DFT results

Crystal & Space group & Theory & Result \\
\hline
BaIn & Pmma & r²SCAN & color coordinate L* 79; CIE a* -2; CIE 1976 b* coordinate -2; chroma C* 3 \\
Rb$_{4}$OCl & #15 & r2SCAN+rVV10 & O 2p contribution to N(E$_{F}$) in states per eV per O atom 0.089; Cl 3p contribution to N(E$_{F}$) in states per eV per Cl atom 0.033 \\
ZrNa$_{2}$PoO$_{6}$ & #148 & r²SCAN & shortest Po–O bond length 2.03 angstrom; shortest Zr–O bond length 2.08 angstrom; shortest Na–O bond length 2.34 angstrom \\
RhLa$_{2}$CaSr & #123 & r²SCAN & shear modulus 17.0 GPa; Young's modulus of elasticity 43.7 GPa; Poisson's ratio 0.29; volumetric mass density 4.45 g/cm³; bulk modulus (K) 33.6 GPa; universal anisotropy index A^U 0.24 \\
HfMg & #166 & r²SCAN & Hf 5d contribution to N(E$_{F}$) in states per eV per Hf atom 0.63 \\
C$_{10}$H$_{6}$N$_{2}$S$_{2}$ & #15 & r2SCAN+rVV10 & electron effective mass along c 0.56 m₀; electron effective mass along b 1.1 m₀; electron effective mass perpendicular to the bc plane 3.7 m₀ \\
Cs2RbLaCl6 & C2/m & r2SCAN+rVV10 & shortest La–Cl bond length 2.78 angstrom; shortest Rb–Cl bond length 3.16 angstrom; shortest Cs–Cl bond length 3.46 angstrom \\
CuAgGeSe$_{3}$ & #9 & r²SCAN & avg. Bader vol. (Ag) 23.1 Å^3; avg. Bader vol. (Cu) 15.3 Å^3; avg. Bader vol. (Ge) 17.0 Å^3; avg. Bader vol. (Se) 28.6 Å^3 \\
CmPt2 & Fd-3m & r²SCAN & Bader partial charge averaged over Cm sites 1.47 e; mean Bader effective charge Q$_{B}$ of Pt -0.74 e \\
C$_{13}$H$_{16}$BF$_{2}$NO$_{3}$ & #1 & HSE06 & computed smallest valence-to-conduction band separation at the same k-point 3.18 eV; computed band gap including spin-orbit coupling 3.18 eV \\
NiHoC$_{2}$ & #38 & r²SCAN & width of the hyperbolic frequency range 0.70 eV; average interband dielectric loss factor ε″ over the 800–2500 nm band 6.2 \\
Rb2InBr5 & I4mm & r2SCAN+rVV10 shifted to the HSE06 gap & refractive index perpendicular to the c axis at 589 nm 1.82; refractive index n in the crystallographic c direction at λ = 589 nm 1.74 \\